Computed values

Q: What does HSE06@PBE give for a sheet of Ge2CO2 (I-4m2) (5 layers)?
A: The calculated electronic band gap is 2.80 eV.

Task: estimate the PBEsol result for a (100)-oriented slab of W<sub>2</sub>MoSi<sub>6</sub> (film thickness ca. 12 Å, Miller indices {112} in the underlying tetragonal lattice, Al substitution at the outermost Si positions).
Answer: nearest-neighbor distance averaged over all atoms 2.544 Å, vertical distance between the top and bottom atoms 11.29 Å and minimum distance d<sub>min</sub> from a substitution site to any atom in the rest of the slab 2.641 Å

Task: estimate the r2SCAN result for a C dopant on a N site in w-indium nitride (5.56% C doping) (remark: doubtful: the moment doesn't fit the electron count, so bands are partly filled on this k-mesh).
Answer: net μ<sub>spin</sub> per cell 0.868 μ_B and largest atomic spin magnetic moment 0.179 μ_B

Q: What does r2SCAN give for the (010) surface of tantalum pentoxide (Pmmn, No. 59) (19.7-Å-thick slab)?
A: The ionization potential is 5.91 eV.

Task: estimate the PBEsol result for a neutral P vacancy (site 4 of 4) in In<sub>2</sub>GaP<sub>2</sub>Sb (P3m1, No. 156) (36 atoms per supercell) (remark: doubtful).
Answer: net μ<sub>spin</sub> per cell 0.097 μ_B and largest atomic spin magnetic moment 0.012 μ_B

Task: estimate the SevenNet-0 (machine-learned potential) result for ordered Ba<sub>0.5</sub>Sr<sub>0.5</sub>TiO<sub>3</sub> (Pmm2, No. 25).
Answer: heat of formation -3.16 eV per atom

Q: What does PBEsol give for a neutral Ti vacancy in ordered Hf<sub>0.5</sub>Ti<sub>0.5</sub>N (P4/mmm, No. 123) (32 atoms per supercell)?
A: The average nearest-neighbor outward relaxation at the defect site is 0.091 Å and the maximum host-atom displacement is 0.095 Å.

Task: estimate the MEAM (force field) result for the (100) surface of D023 titanium trialuminide (I4/mmm, No. 139) (9.7-Å-thick slab).
Answer: E<sub>surf</sub> 1.50 J/m2

Task: estimate the PBE result for a nanosheet of tantalum disulfide (+4% in-plane biaxial strain).
Answer: E<sub>vac</sub> − E<sub>F</sub> 5.98 eV

Q: What does PBEsol give for a Se dopant on an As site in ordered Ga<sub>0.5</sub>Al<sub>0.5</sub>As<sub>0.5</sub>Sb<sub>0.5</sub> (R3m, No. 160) (ε<sub>biaxial</sub> = +2%, strain plane (0001) in the ordered-cell basis, doping level 1/7) (remark: doubtful: it includes the strain energy of another functional's geometry)?
A: The substitution energy is 0.20 eV.

Task: estimate the PBEsol result for the (001) surface of stishovite (silica) (P4<sub>2</sub>/mnm, No. 136) (4.0-Å-thick slab).
Answer: ionization potential 6.95 eV
Experimentally, SiO2 (amorphous) has an ionisation energy of 9.4 eV.

Task: estimate the PBE+D3(BJ) result for AuCu<sub>3</sub>Sn<sub>4</sub> (P-3m1, No. 164).
Answer: density of states within about 0.2 eV of the Fermi energy 0.319 states/eV per atom

Q: What does PBEsol give for the (11-20) surface of GaBSb<sub>2</sub> (R3m, No. 160) (4.0-Å-thick slab)?
A: The calculated electronic band gap is 0.89 eV.

Q: What does PBE+D3(BJ) give for ordered TlGaSe<sub>1.5</sub>Te<sub>0.5</sub> (P3m1, No. 156)?
A: The unit-cell edge length a is 4.018 Å and the cell length c is 16.34 Å.

Task: estimate the PET-OMat-S (machine-learned potential) result for the (11-20) surface of Y<sub>2</sub>Sc<sub>2</sub>Si<sub>3</sub> (P-6m2, No. 187) (9.4-Å-thick slab).
Answer: E<sub>surf</sub> 0.93 J/m2

Task: estimate the PBE result for an Ag dopant on a Ru site in TiNbRu<sub>2</sub> (Fm-3m, No. 225) (site fraction 1/16) (remark: doubtful).
Answer: density of states within about 0.4 eV of the Fermi energy 0.831 states/eV per atom